Simulation summary

## SnGeO4(010) surface in Cmmm, no. 65, 9.8 Å thick film
DFT-r2SCAN results
EA: 6.09 eV

## CaZn2Sb2, (10-11)-oriented film, about 14 Å thick, with magnesium in place of the outermost zinc
vdW-DF-cx results
EA: 2.76 eV

## α-HfNBr, 2D slab, 1-layer
HSE06@PBE results
EA: 3.45 eV

## Mg2PBr(11-20) surface in R3m, no. 160, 4.2 Å thick film
DFT-PBE results
EA: 3.50 eV